- interstitial O near the a-Al2O3/a-InGa3Zn2O8 interface, 2.9 Å into the amorphous Al2O3 from interface 2, bonded to 2 O at charge +2, bonded to 3 Al at charge -2: r2SCAN (remark: one site in one model; a metastable level in HSE06; the glass itself may hold the carrier; the same calculation in HSE06 missed its lab check) transition level above valence band of amorphous InGa3Zn2O8 (0/-1) 1.24 eV, transition level above valence band of amorphous InGa3Zn2O8 (-1/-2) 1.48 eV
- O-deficient site (V_O) with added H close to the a-HfO2/a-InGa3Zn2O8 interface, 2.0 Å into the amorphous HfO2 from interface 1: TASK (remark: one site in one model; one charge is only metastable; the passivant doesn't stay bonded at the defect; includes a wider rearrangement of the stack; the same calculation in HSE06 missed its lab check) transition level above valence band of amorphous InGa3Zn2O8 (+3/+1) 3.41 eV